Simulation summary

Compound	Symmetry	System	Method	Remark	Result
Sc5AsTe5	C2/m	(100) surface, 6.0 Å film	PET-OMat-S (machine-learned potential)	-	γ$_{surf}$ 0.9 J m-2
orthorhombic Gd$_{3}$Pd$_{3}$CdSn$_{2}$	Amm2, #38	-	HSE06 hybrid DFT	-	enthalpy of formation -0.9 eV atom⁻¹
Zn5STe4	Imm2	-	HSE06 hybrid DFT	-	calculated E$_{g}$ (direct) 1.894 eV
orthorhombic CdZn$_{2}$STe$_{2}$	C222, #21	neutral Te vacancy ($\mathrm{V_{Te}}$), 24-atom cell, μ$_{i}$ = μ$_{i}$(pure element)	HSE06 hybrid DFT	doubtful: it includes the strain energy of another functional's geometry	formation energy E$_{f}$ 2.0 eV
Pd7BiAs2	Fmmm	neutral Pd-on-As antisite, 30-atom cell	r2SCAN+SOC	-	electronic density of states near the Fermi level (within about 0.4 eV) 0.486 states/eV per atom
orthorhombic YCoAl$_{2}$(001) surface	Cmcm, #63	film thickness 10.5 Å	r2SCAN+rVV10+SOC	-	electronic density of states near the Fermi level (within about 0.2 eV) 0.608 states/eV per atom
cubic Mn$_{3}$Ge	Pm-3n, #223	-	PBEsol+DMFT	-	maximum PM-phase persistent d-shell moment 1.053 Bohr magnetons; maximum equal-time d-shell moment 2.224 Bohr magnetons; m*/m$_{band}$ 2.314
tetragonal Co$_{5}$Pd$_{3}$	I4/mmm, #139	Co-site Zn ($\mathrm{Zn_{Co}}$) (next to 8 Co and 4 Pd), 1 out of 20	r2SCAN meta-GGA	doubtful: it includes the strain energy of another functional's geometry	energy of substitution -0.4 eV
tetragonal ordered Hf$_{0.5}$Ti$_{1.5}$P(100) surface	I4mm, #107	film thickness 5.4 Å	r2SCAN meta-GGA	-	work function Φ 3.7 eV
Cu$_{8}$Al	-	thin film exposing the (100) face, ~8 Å thick ({110} of the parent cubic lattice), outermost Cu replaced by Co	HSE06 hybrid DFT	-	total magnetic moment per atom 0.7 μ_B/atom
orthorhombic BaMgF$_{4}$(010) surface	Cmcm, #63	film thickness 14.4 Å	DFT-LDA	doubtful: it includes the strain energy of another functional's geometry	γ$_{surf}$ 0.4 J m-2
RbAg$_{2}$Cl$_{3}$	-	thin film exposing the (010) face, roughly 8 angstroms thick, using the ordered phase's crystallographic axes, outermost silver atoms replaced by sodium	HSE06 hybrid DFT	-	valence band maximum below the vacuum level 6.4 eV
rhombohedral IrRh$_{2}$Pt	R-3m, #166	-	PET-OMat-S (machine-learned potential)	-	bulk modulus 262 GPa
BN	F-43m	C substituting for N, 1 in 27	PET-OMat-S (machine-learned potential)	-	energy of substitution 4.2 eV
AuSnBi	P3m1	Li substituting for Sn, 1 in 9	HSE06 hybrid DFT	doubtful	electronic density of states near the Fermi level (within about 0.4 eV) 0.445 states/eV per atom
zinc-blende AlP	-	-	MACE-MPA-0 (machine-learned potential)	-	atomic volume 21 A^3/atom
trigonal LaCu$_{2}$InO$_{4}$	P-3m1, #164	neutral Cu on the La site ($\mathrm{Cu_{La}}$), 32-site supercell	PBEsol+D3(BJ)	-	calculated gap between the highest occupied and lowest unoccupied levels 0.130 eV
cubic LiMoOsAl(110) surface	F-43m, #216	film thickness 6.4 Å	r2SCAN meta-GGA	-	electronic density of states near the Fermi level (within about 0.2 eV) 0.831 states/eV per atom
La2GaAl7	P-4m2	-	DFT (PBEsol)	-	electronic density of states near the Fermi level (within about 0.4 eV) 0.483 states/eV per atom
orthorhombic InAlS$_{3}$	Cmc2$_{1}$, #36	freestanding sheet, 3L	r2SCAN+rVV10	-	valence band maximum below the vacuum level 7.1 eV
MgIn3Sn2	Cmmm	(010) surface, 7.1 Å film	r2SCAN meta-GGA	doubtful	electronic density of states near the Fermi level (within about 0.2 eV) 0.520 states/eV per atom
monoclinic MgZn$_{5}$S$_{5}$Se	Cm, #8	neutral Zn vacancy ($\mathrm{V_{Zn}}$) (site 1 of 5), 36-atom cell, μ$_{i}$ = μ$_{i}$(pure element)	DFT-LDA	doubtful: it includes the strain energy of another functional's geometry	formation energy E$_{f}$ 3.8 eV
ZnS	Cm	C substituting for S (site 4 of 5), 1 in 20	r2SCAN meta-GGA	-	energy of substitution 6.3 eV
K$_{2}$NaNbSe$_{4}$	-	thin film exposing the (100) face, with a thickness of about 12 Å, orientation given in the ordered crystal's own axes	TM	-	electron affinity (EA) 3.9 eV